[PBEsol] CaMgAl (Imma): formation enthalpy = -0.20 eV atom⁻¹